{"compound": "LaNiIn", "space_group": "P-62m", "method": "r2SCAN", "shear modulus G [GPa]": 26, "Young modulus [GPa]": 69}
{"compound": "NaCl-type YSe", "method": "PBE", "shear modulus G [GPa]": 30, "Young modulus [GPa]": 80}
{"compound": "CeZrF7", "space_group": "P2_1, monoclinic", "method": "r2SCAN+U", "shear modulus G [GPa]": 24, "Young modulus [GPa]": 62}
{"compound": "ZrOTe", "space_group": "P4/nmm, tetragonal", "method": "r2SCAN+rVV10", "shear modulus G [GPa]": 37, "Young modulus [GPa]": 92}
{"compound": "ThMnAsN", "space_group": "P4/nmm, tetragonal", "method": "r2SCAN", "shear modulus G [GPa]": 47.1, "Young modulus [GPa]": 118}
{"compound": "HfPtGe", "space_group": "Pnma, orthorhombic", "method": "r2SCAN", "shear modulus G [GPa]": 87, "Young modulus [GPa]": 227}
{"compound": "Ba2NiF6", "space_group": "I4/mmm", "method": "r2SCAN", "shear modulus G [GPa]": 34, "Young modulus [GPa]": 88}
{"compound": "spinel Sn3N4", "space_group": "Fd-3m, cubic", "measured": "shear modulus = 64 GPa (γ, spinel, nanoindentation)", "method": "PBE", "shear modulus G [GPa]": 94, "Young modulus [GPa]": 236}
{"compound": "ReTc2C", "space_group": "P-6m2, hexagonal", "method": "r2SCAN", "shear modulus G [GPa]": 206, "Young modulus [GPa]": 521}
{"compound": "Ni3Pt5Al8", "space_group": "Pm-3m", "method": "PBE", "shear modulus G [GPa]": 40, "Young modulus [GPa]": 111}
{"compound": "Cs2(N3)Br", "space_group": "P4/mbm", "method": "r2SCAN+rVV10", "shear modulus G [GPa]": 10, "Young modulus [GPa]": 26}
{"compound": "GdRh2S", "space_group": "Cmcm, orthorhombic", "method": "r2SCAN", "shear modulus G [GPa]": 39, "Young modulus [GPa]": 103}
{"compound": "MgPd2", "space_group": "Immm, orthorhombic", "method": "r2SCAN", "shear modulus G [GPa]": 36, "Young modulus [GPa]": 98}
{"compound": "ScCdIn2", "space_group": "P4/mmm", "method": "r2SCAN", "shear modulus G [GPa]": 41, "Young modulus [GPa]": 102}
{"compound": "KTiTaO5", "space_group": "C2/m, monoclinic", "method": "r2SCAN", "shear modulus G [GPa]": 43, "Young modulus [GPa]": 109}
{"compound": "Ca2AuN", "space_group": "Cmcm, orthorhombic", "method": "r2SCAN", "shear modulus G [GPa]": 34, "Young modulus [GPa]": 86}
{"compound": "HfNi3Au2", "space_group": "R3m, rhombohedral", "method": "r2SCAN", "shear modulus G [GPa]": 79, "Young modulus [GPa]": 208}
{"compound": "BaTe3", "space_group": "P-42_1m, tetragonal", "method": "r2SCAN+rVV10", "shear modulus G [GPa]": 20, "Young modulus [GPa]": 49}
{"compound": "ErTa2B6", "space_group": "P6/mmm, hexagonal", "method": "PBE", "shear modulus G [GPa]": 214.1, "Young modulus [GPa]": 501}
{"compound": "VOF", "space_group": "P4_2/m, tetragonal", "method": "PBE", "shear modulus G [GPa]": 66, "Young modulus [GPa]": 171}
{"compound": "CoHfF6", "space_group": "P-1, triclinic", "method": "r2SCAN+U", "shear modulus G [GPa]": 48.6, "Young modulus [GPa]": 123}
{"compound": "MgCoGa5", "space_group": "P4/mmm, tetragonal", "method": "r2SCAN", "shear modulus G [GPa]": 28, "Young modulus [GPa]": 75}
{"compound": "D03 Cu3Al", "method": "r2SCAN", "shear modulus G [GPa]": 43}
{"compound": "LaRh6Si4", "space_group": "P-6m2, hexagonal", "method": "r2SCAN", "shear modulus G [GPa]": 95, "Young modulus [GPa]": 248}
{"compound": "ScIr3B2", "space_group": "P6/mmm, hexagonal", "method": "r2SCAN", "shear modulus G [GPa]": 150.1, "Young modulus [GPa]": 380}
{"compound": "MgAlSi", "space_group": "Pnma, orthorhombic", "method": "r2SCAN", "shear modulus G [GPa]": 36, "Young modulus [GPa]": 94}
{"compound": "MnTiO4", "space_group": "Pmmm, orthorhombic", "method": "r2SCAN+U", "shear modulus G [GPa]": 122, "Young modulus [GPa]": 313}
{"compound": "LaEuNi4P4", "space_group": "P4/mmm, tetragonal", "method": "r2SCAN", "shear modulus G [GPa]": 65, "Young modulus [GPa]": 164}
{"compound": "EuCuSb", "space_group": "P6_3/mmc, hexagonal", "method": "r2SCAN", "shear modulus G [GPa]": 37, "Young modulus [GPa]": 92}
{"compound": "Cu2GeO4", "space_group": "I-42m, tetragonal", "method": "r2SCAN", "shear modulus G [GPa]": 44, "Young modulus [GPa]": 117}
{"compound": "LaRhTe", "space_group": "F-43m, cubic", "method": "r2SCAN+rVV10", "shear modulus G [GPa]": 35, "Young modulus [GPa]": 94}
{"compound": "C15 YCo2", "system": "spin-unpolarized", "method": "r2SCAN", "shear modulus G [GPa]": 48, "Young modulus [GPa]": 129}